Simulation summary

Formula	Case	Functional	Remark	Result
Si(100)-(2×1) surface with every surface dimer terminated by one F per atom	etch step (*Si)2(*SiF)Si• + HBr(g) → (*Si)2(*SiF)SiBr + H(g) (the dangling bond taking Br from HBr), 1.18 nm² slab cell	HSE06-D3(BJ)//r²SCAN+rVV10	this method missed its lab check on barriers; semilocal DFT tends to lower or remove radicals' barriers	activation energy E_a, referenced to the adsorbed state 0.72 eV; ΔE_TS (relative to the separated reactants) 0.39 eV; reverse activation energy from the adsorbed products 0.15 eV; overall barrier including desorption (largest rise from any state to a later one) 0.72 eV
methylated amorphous SiO2 (a model of SiOCH), with 2.8 Si-CH3 and 1.4 OH per nm²	reaction O-H* + SiMe2Cl2 → O-SiMe2Cl* + HCl (SiMe2Cl2 = dichlorodimethylsilane), 1.45 nm² cell	r²SCAN+rVV10	this method missed its lab check on barriers; one patch of a glass that a learned potential made; the slab may have a lower form	activation energy E_a referenced to the adsorbed state 1.12 eV; saddle-point energy relative to the isolated reactants 0.52 eV
amorphous Al2O3 with 7.2 OH per nm²	reaction GeH4 → GeH3* + H* (with the H going to the surface's O), 1.11 nm² cell	HSE06-D3(BJ)//r²SCAN+rVV10	r2SCAN+rVV10 missed its lab check on barriers; includes a surface proton's move; one patch of a glass that a learned potential made; the slab has a lower form	activation energy E_a referenced to the adsorbed state 1.59 eV
Si(001)-(2×1):H surface with SB steps of the rebonded type, bare only at the reaction site	reaction Si2H6(g) → Si2H5* + H* (dissociative adsorption; Si2H5 goes to the Ge atom and H to the Si atom) at two neighbouring rebonded atoms at a step's foot (bare Si and bare Ge), in-plane supercell area 4.73 nm²	RPBE//r²SCAN+rVV10	r2SCAN+rVV10 missed its lab check on barriers	E_a (relative to the adsorbed state) -0.04 eV; energy of the transition state above the separated reactants -0.03 eV; reverse activation energy 1.68 eV; energetic span δE, max(E_j − E_i) with state j after state i 0.01 eV
clean Pt(111)	reaction HfCp2Cl2 → Hf(C5H5)2Cl* + Cl* (HfCp2Cl2 = dichlorobis(cyclopentadienyl)hafnium), in-plane cell area 1.07 nm²	RPBE//r²SCAN+rVV10	r2SCAN+rVV10 missed its lab check on barriers; a lower, reacted state exists; its electronic state is in doubt; the saddle covers only part of the step; the saddle may be that of another motion	activation energy E_a referenced to the adsorbed state 0.32 eV
m-HfO2(-111) surface with mixed hydroxylation, 2.3 bridging and 2.3 terminal OH per nm²	reaction O-H* + Ru(EtCp)(dmpd) → O-Ru(EtCp)* + Hdmpd (first ligand exchange; dmpd = 2,4-dimethylpentadienyl), in-plane supercell area 1.31 nm²	HSE06-D3(BJ)//r²SCAN+rVV10	r2SCAN+rVV10 missed its lab check on barriers; the saddle may be that of another motion	E_a (relative to the adsorbed state) 1.34 eV; energy of the transition state above the separated reactants 0.04 eV; reverse activation energy from the adsorbed products 0.56 eV; overall energy barrier including desorption (largest rise from any state to a later one) 2.43 eV
Mo(110) with 5.4 Cl/nm² on the terrace	etch step *MoCl4 + *Cl → MoCl5(g) (the Mo is an adatom, and takes Cl from the terrace), 1.12 nm² slab cell	RPBE//r²SCAN+rVV10	not checked against measurements	E_act 0.44 eV; reverse activation energy from the adsorbed products 0.59 eV
β-Si3N4(0001) (clean surface)	etch step *Si + *NH2 + HCl(g) → *Si-Cl + NH3(g) (HCl turning NH2 into NH3; once the site has reacted with 2 HCl), A_cell = 1.50 nm²	RPBE//r²SCAN+rVV10	not checked against measurements; the surface is metastable, as it has a lower form	forward barrier from the adsorbed state 0.58 eV; ΔE_TS vs. isolated reactants 0.44 eV; reverse activation energy relative to the adsorbed products 1.97 eV; overall energy barrier (largest increase from any state to a subsequent one, including desorption) 1.10 eV
chlorine-covered silicon (001)-2×1 surface with a single subsurface phosphorus atom immediately under the reacting site	reaction SiCl2(g) + Cl* → SiCl3* (insertion in a surface bond) at a surface Si atom, in-plane supercell area 2.36 nm²	r²SCAN+rVV10	not checked against measurements	E_a (relative to the path's starting point) 0.15 eV; energy of the transition state above the separated reactants -0.13 eV; reverse activation energy 1.39 eV; energetic span δE, max(E_j − E_i) with state j after state i 0.15 eV
Ge(110), with one H on each top Ge atom	etch step (*Ge)(*GeH)2GeF + HF(g) + H2O(g) → (*Ge)(*GeH)GeF2 + *GeH2 + H2O(g) (HF breaking the Ge-Ge chain bond, with H2O as the proton's relay), 1.36 nm² cell	RPBE//r²SCAN+rVV10	r2SCAN+rVV10 missed its lab check on barriers	forward barrier from the adsorbed state 2.55 eV; ΔE_TS vs. isolated reactants 2.05 eV; reverse activation energy relative to the adsorbed products 1.07 eV
m-WO3(001), clean surface	ligand transfer O* + SF4 → O-SF3* + F*, which hands F to a top W atom (originally bonded to 5 O), 1.08 nm² slab cell	RPBE//r²SCAN+rVV10	not checked against measurements; a higher saddle may lie on the way; a lower path may exist	activation energy E_a, referenced to the adsorbed state 1.36 eV; ΔE_TS (relative to the separated reactants) 1.52 eV; reverse activation energy 0.73 eV; highest overall barrier between any state and a later state on the energy profile 1.52 eV
clean W(110)	reaction CHO2* → CHO* + O* at a full inhibitor layer of HCOOH (bound by HCOOH → CHO2* + ½ H2; 7.4 per nm²), in-plane cell area 1.48 nm²	optB88-vdW//r²SCAN+rVV10	r2SCAN+rVV10 missed its lab check on layers' densities and losses; a higher saddle may lie on the way	ΔE‡ 1.67 eV